{"formula": "gas-phase ligand-exchange intermediate (reactants MoOCl₃ + AlI₃, products MoOCl₂I + AlClI₂)", "case": "doublet, with both the old and the new bonds", "xc": "r2SCAN-D4//ωB97X-D3(BJ)", "remark": "not checked against measurements", "H − H(separated reactants) at 298 K [kJ/mol]": -105.2}
{"formula": "hydroxylated monoclinic ZrO2(-111), with 4.5 bridging OH per nm²", "case": "reaction Ru(EtCp)2 → Ru(EtCp)* + EtCp* (Ru(EtCp)2 = bis(ethylcyclopentadienyl)ruthenium), 1.33 nm² cell", "xc": "optB88-vdW//r2SCAN+rVV10", "remark": "r2SCAN+rVV10 missed its lab check on barriers; the saddle may be that of another motion", "activation barrier relative to the adsorbed state [eV]": 2.32, "saddle-point energy relative to the isolated reactants [eV]": 1.18}
{"formula": "1st TS for Si-O cleavage with HF₂⁻(aq) as the etching species and the Si(OSiH₃)₂(OH)-OSiH₃ cluster standing in for SiO₂", "case": "3 further explicit waters, etchant at 1 mol/L, associative path; at this point: Si-F forms and 2 H transfers", "xc": "B3LYP-D4/C-PCM", "r(Si–O_leaving) [Å]": 1.666, "abs(ν_imag) [cm⁻¹]": 117, "internuclear distance of the nascent Si–F bond [Å]": 2.271, "entering group–reaction centre–leaving group angle [degrees]": 178}
{"formula": "C on the O site of an amorphous Al₂O₃ film stacked between Ru(0001) electrodes", "case": "N = 10.5×10¹³ cm⁻², 1.3 Å from the electrode's outermost plane at interface 1, site with 2 Al and 1 Ru bonds", "xc": "HSE06", "remark": "one site in one model; the defect moves or rebonds away from this site; run without spin; only its sign was checked against measurements", "change in electron barrier height, ΔΦ_B,n (positive = higher EWF) [eV]": -0.13}
{"formula": "H/Si(111) at a coverage of one H on every top-layer Si atom", "case": "etch step (*Si)3Si• + Cl2(g) → (*Si)3SiCl + Cl(g) (the dangling bond taking Cl from Cl2), 1.15 nm² surface cell", "xc": "r2SCAN+rVV10", "remark": "this method missed its lab check on barriers; no saddle was found; semilocal DFT tends to lower or remove radicals' barriers; the barrier from the intact adsorbed state is unknown", "energy barrier measured from the path's initial state [eV]": 0.00}
{"formula": "4H-SiC(0001̄) slab with the remaining surface sites capped by H atoms", "case": "reaction H(g) + SiH2Cl* → SiH2* + HCl(g) (abstraction by a radical) at a surface C atom, next to one H-capped C atom, supercell area 0.98 nm²", "xc": "HSE06-D3(BJ)//r2SCAN+rVV10 with a CCSD(T) cluster correction", "remark": "r2SCAN+rVV10 missed its lab check on barriers", "activation energy E_a measured from the adsorbed state [eV]": 0.84, "ΔE_TS (vs. separated reactants) [eV]": 0.81, "reverse barrier height measured from the adsorbed product state [eV]": 0.70, "effective barrier with desorption included (largest climb from any state to a later one along the reaction path) [eV]": 0.84}
{"formula": "Si–N scission by HF₂⁻(aq) in SiH₂(NH₂)-NHSiH₃ (H-rich nitride/polysilazane cluster model)", "case": "3 extra explicit H2O, [etchant] = 1 M, associative pathway", "xc": "r2SCAN-D4/SMD//B3LYP-D4", "remark": "this method missed its lab check", "relative Gibbs energy of intermediate 3 (adduct, 25 °C, separated reactants = 0) [kJ/mol]": -13.9, "ΔG_PC relative to isolated reactants (T = 25 °C) [kJ/mol]": -51.5}
{"formula": "cubic Mo (molybdenum)", "sg": "Im3̄m", "case": "Se_Mo", "xc": "r2SCAN", "relaxation volume in a 216-site supercell [Å³]": -0.6, "distance from the point-defect atom to the closest molybdenum atom [Å]": 2.74, "net atomic charge of the Se defect atom from Bader analysis [e]": -0.88}
{"formula": "amorphous SiO₂ with 4.1 OH/nm²", "case": "band of the O-H stretch of hydrogen-bonded OH bonded to Si (one mode per cell) at the reacting site after the step O-H* + HfCl4 → O-HfCl3* + HCl, cell area 1.5 nm²", "xc": "r2SCAN+rVV10", "remark": "not checked against measurements; one small patch, and a learned potential made the glass; the product may have lower forms", "integrated IR absorption intensity per cell, polarised along the surface normal [km/mol]": 17}
{"formula": "a free-standing (100) film of 6 cation layers cut from brookite (Pbca) TiO2", "case": "indexed on a 9.2 × 5.4 × 5.1 Å cell, with 1 × (3 O replaced by 2 N) on each face per 28 Å² cell", "xc": "r2SCAN+rVV10", "remark": "not checked against measurements", "mean bond length of surface nitrogen with 3 cation neighbours [Å]": 1.92, "mean net Bader charge of surface N coordinated to 3 metal atoms [e]": -1.27, "mean bond length of surface nitrogen with 4 cation neighbours [Å]": 2.06, "mean net Bader charge of surface N coordinated to 4 metal atoms [e]": -1.54, "mean bond length of surface oxygen with 2 cation neighbours [Å]": 1.86, "mean net Bader charge of surface O coordinated to 2 metal atoms [e]": -1.09}
{"formula": "wurtzite Al₀.₇₅Sc₀.₂₅N doped with 8.33% La on the cation sites", "case": "(0001) thin film under -3% biaxial strain, one quasirandom Al₃₂Sc₁₂La₄N₄₈ supercell", "xc": "LDA", "remark": "the same calculation in r2SCAN+rVV10 missed its lab check", "ion-clamped dielectric constant perpendicular to c": 5.77, "ε_∞,∥": 5.92}
{"formula": "amorphous indium-zinc oxide (1:1 In:Zn)", "case": "O atom (bonded to 3 In and 1 Zn; 3.48 Å from the defect) at interstitial H (charge -1; as a hydroxyl; nearest metals Zn at 2.5 Å, In at 2.6 Å, In at 2.7 Å, Zn at 2.8 Å and In at 2.8 Å)", "xc": "HSE06 on r2SCAN geometries", "remark": "such values missed their lab check; a learned potential made the glass; it may ionize in a larger cell; metals trap two of the electrons, and in HSE06 such forms are almost never as stable as charge +1; includes a lasting rearrangement of the glass", "oxygen-17 quadrupolar coupling C_Q [MHz]": 2.80}
{"formula": "Si-site S at the (011) twin boundary in the C54 phase of TiSi₂", "case": "boundary solute density of one atom per 1.13 nm², a, b and c assigned from shortest to longest axis", "xc": "RPBE", "remark": "not checked against measurements", "change in Griffith work of interfacial separation per solute atom (Rice-Wang, negative if embrittling), solute at the energetically preferred site on either fracture surface [eV]": -1.97}
{"formula": "clean Si(001)-2×1, strained by −3.0% in its plane", "case": "reaction 2 Sb (top layer) → Sb2(g) + a dimer vacancy (desorption of a group V dimer) at the two atoms of one dimer (bare Sb and bare Sb), 2.22 nm² cell", "xc": "HSE06-D3(BJ)//r2SCAN+rVV10", "remark": "not checked against measurements; a structure isn't fully relaxed; its electronic state is in doubt", "ΔE_rxn (separated products) [eV]": 5.67}
{"formula": "a-SiCN:H with 39 at.% H (modeled as Si₃₆N₂₂C₂₈H₅₄)", "case": "one triplet O2 molecule, diffusion bottleneck in a single cell, its center 2.04 Å from the closest atom of the guest-free glass, closest contact d(O–H) = 2.20 Å", "xc": "r2SCAN+rVV10", "remark": "the glass is a bond-switching model; the search can miss sites where the gas takes an electron or reacts", "jump distance [Å]": 4.8, "largest net host-atom displacement for the hop across the barrier [Å]": 0.5, "diffusion barrier of that individual hop from its less stable site, with coarser settings [eV]": 0.37, "energy barrier for that single jump from its lower-energy side at coarser settings [eV]": 0.37}
{"formula": "tetragonal MoSi₂ (molybdenum disilicide)", "sg": "I4/mmm", "case": "Ge_Mo", "xc": "PBEsol on r2SCAN geometries", "remark": "not checked against measurements; may not be converged with the cell's size", "heat of solution of germanium (references: bulk Ge and bulk Mo) [eV]": 5.51}
{"formula": "Al-segregated Ru(0001)/TaN(0001) coincidence interface, with TaN in the WC prototype and Ta-terminated", "case": "area per solute 1.01 nm², supercell with 16:13 surface cells, rotation angle 13.9°, in-plane strains in TaN of 2.2% and 2.2%", "xc": "r2SCAN", "remark": "not checked against measurements; an idealized interface, with no sites tried inside the TaN; the host has moments that may be an artifact; the conductor would break within itself first", "solute free-surface segregation energy, Ru fracture surface vs bulk Ru substitutional site (negative if favourable) [eV]": -1.09}
{"formula": "anatase TiO2 with 1 Al for Ti and 1 P for Ti in 8 formula units", "case": "lowest arrangement found, stress-free, space group P1", "xc": "r2SCAN+rVV10", "remark": "not checked against measurements", "VBM O fraction": 0.95, "CBM Ti fraction": 0.97}
{"formula": "gas-phase dissociative ionization e⁻ + YH(vinyl)2 → Y(vinyl)2 + H⁺ + 2 e⁻", "xc": "CCSD(T)//ωB97X-D3(BJ)", "remark": "not checked against measurements", "reaction threshold energy from thermochemistry at 0 K [eV]": 16.71}
{"formula": "elementary step *Al(CH₃CH(CH₂)CH₃)F₂ → *Al(CH₃CH(CH₂)CH₃)F + *F on CoAl(110) (Al/Co-terminated)", "xc": "rev-vdW-DF2", "remark": "this method puts whole depositions too far uphill", "ΔE_rxn (species adsorbed separately) [eV]": 0.64}
{"formula": "InGaZnO₄ quenched into the amorphous state at 270 K ps⁻¹", "case": "O atom (bonded to 2 In and 1 Ga; 2.68 Å from the defect) at interstitial H (charge -1; as a hydroxyl; nearest metals Ga at 2.5 Å, In at 2.7 Å, Zn at 3.0 Å, In at 3.4 Å and In at 3.5 Å)", "xc": "LAK on r2SCAN geometries", "remark": "such values missed their lab check; a learned potential made the glass; it may ionize in a larger cell; metals trap two of the electrons, and in HSE06 such forms are almost never as stable as charge +1", "oxygen-17 quadrupolar coupling C_Q [MHz]": 4.65}
{"formula": "bare GaAs(110)", "case": "surface Ga atom (bonded to 3 As, and to O of the adsorbate; 0.5 Å below the adsorbate-free surface's top heavy atom) beside intact adsorbed acetic acid, coverage 0.74 per nm²", "xc": "PBEsol ΔSCF on r2SCAN+rVV10 geometries", "remark": "its lab check passed, but had no case like this", "Ga 2p3/2 chemical shift referenced to the substrate's own Ga 2p3/2 line [eV]": 0.18}
{"formula": "non-crystalline In–Ga–Zn oxide with [In]:[Ga]:[Zn] = 1:2:1", "case": "O atom (bonded to 2 In and 1 Ga; 3.08 Å from the defect) at interstitial H (charge -1; as H on metal; nearest metals Ga at 1.6 Å, Ga at 2.4 Å, Ga at 2.7 Å, Ga at 2.8 Å and Zn at 3.4 Å)", "xc": "r2SCAN", "remark": "such values missed their lab check; a learned potential made the glass; usually not the lowest form at this charge", "oxygen-17 quadrupolar coupling C_Q [MHz]": 5.65, "EFG tensor asymmetry": 0.17}
{"formula": "beta-Si₃N₄ (0001) with 6.0 OH and 6.0 NH groups per nm²", "case": "reaction O-H* + Ru(EtCp)(NC4H4) → O-Ru(EtCp)* + pyrrole (Ru(EtCp)(NC4H4) = (ethylcyclopentadienyl)(pyrrolyl)ruthenium), 1.50 nm² supercell, gas pressure 10 Pa", "xc": "transition-state theory on HSE06-D3(BJ)//r2SCAN+rVV10", "remark": "r2SCAN+rVV10 missed its lab check on sticking probabilities; the slab has a lower form", "Arrhenius activation energy E_a with the adsorbed state as initial state, T = 250 °C [eV]": 1.30, "log10 of the rate constant from the adsorbed state in s⁻¹ at 250 °C": 0.6, "lg(k_rev/s⁻¹), T = 250 °C": 9.4, "log10 of the probability of reaction per gas-surface collision at 250 °C": -9.0}
{"formula": "dissociation of adsorbed SiF₃I into SiF₃* and I* on Si-terminated TaSi₂(101̄2)", "xc": "harmonic transition-state theory on r2SCAN+rVV10//rev-vdW-DF2", "remark": "the same calculation in rev-vdW-DF2 missed its lab check on barriers", "log10 of the forward rate constant in s⁻¹ at 200 °C": 9.4, "log10 of the forward rate constant in s⁻¹ at 300 °C": 9.9, "log10 of the forward rate constant in s⁻¹ at 400 °C": 10.3, "log₁₀ of the surface reaction probability per collision from the gas phase at 300 °C": -3.4}
{"formula": "perovskite SrTiO3 with 4 La for Sr and 4 Al for Ti in 8 formula units", "case": "one quasi-random cell, stress-free, space group Cc, pseudocubic axes a ≤ b ≤ c", "xc": "PBEsol", "remark": "not checked against measurements", "unit-cell dimension a [Å]": 3.820, "b lattice parameter [Å]": 3.843, "unit-cell edge length c [Å]": 3.843, "cell volume divided by the number of formula units [Å³]": 56.43, "mean interoctahedral B–X–B bond angle [degrees]": 168.2, "largest cell-angle deviation Δθ_max from 90° [degrees]": 0.2}
{"formula": "non-crystalline In–Ga–Zn oxide with [In]:[Ga]:[Zn] = 4:2:3", "case": "O atom (bonded to 2 In and 2 Zn; 3.01 Å from the defect) at interstitial H (charge -1; as H on metal; nearest metals Zn at 1.7 Å, In at 2.0 Å, Zn at 2.4 Å, Ga at 3.2 Å and In at 3.2 Å)", "xc": "r2SCAN", "remark": "not checked against measurements; a learned potential made the glass; usually not the lowest form at this charge; without the cell's charged background, about 0.2 eV higher per unit of positive charge; with the core hole its sign may differ", "initial-state contribution to the O 1s binding energy shift from the average over O atoms in the defect-free film [eV]": -0.17, "initial-state chemical shift of the O 1s XPS binding energy from the same atom's defect-free value [eV]": -0.11}
{"formula": "parallel bilayer of BN in Ab Ab stacking", "case": "biaxially strained by +2%, stacking written from the bottom layer up, anion sites capitalized", "xc": "rev-vdW-DF2", "remark": "not checked against measurements; sensitive to the choice of valence shells", "energy relative to Ab Bc stacking [meV per unit cell]": 27.98, "interlayer distance between facing atomic planes [Å]": 3.584}
{"formula": "non-crystalline In–Ga–Zn oxide with [In]:[Ga]:[Zn] = 1:1:2", "case": "O atom (bonded to 1 Ga and 2 Zn; 2.74 Å from the defect) at interstitial H (charge -1; as H on metal; nearest metals Zn at 1.7 Å, In at 2.0 Å, Zn at 2.5 Å, Ga at 3.1 Å and Zn at 3.1 Å)", "xc": "HSE06 on r2SCAN geometries", "remark": "such values missed their lab check; a learned potential made the glass; usually not the lowest form at this charge; the sign means little, as η is near 1", "oxygen-17 quadrupolar coupling C_Q [MHz]": 4.69}
{"formula": "dissociation of adsorbed Si₂H₆ into adsorbed SiH₃SiH₂ and H on O-precovered Ru(0001) (5.9 O atoms per nm²)", "case": "surface cell area 1.02 nm²", "xc": "RPBE//rev-vdW-DF2", "E_TS relative to the gas-phase reactant [eV]": -2.47}
{"formula": "reaction dmap* → CH3N(CH3)CHCH(CH3)O* + H* on Ni/Si-terminated NiSi(111)", "case": "dmap: 1-dimethylamino-2-propoxide", "xc": "harmonic transition-state theory on optB88-vdW//rev-vdW-DF2", "remark": "the same calculation in rev-vdW-DF2 missed its lab check on barriers", "log10 of the forward rate constant in s⁻¹ at 200 °C": -1.0, "log10 of the forward rate constant in s⁻¹ at 300 °C": 1.4, "log10 of the forward rate constant in s⁻¹ at 400 °C": 3.1, "log10 k_b (s⁻¹ per site, unit coverages) at 300 °C": -1.6}
{"formula": "tetragonal CuAl₂ (copper dialuminide)", "sg": "I4/mcm", "case": "S_Cu", "xc": "PBEsol + defect scattering theory", "remark": "not checked against measurements", "direction-averaged residual resistivity per atomic percent in the dilute limit [μΩ cm per at.%]": 10.2}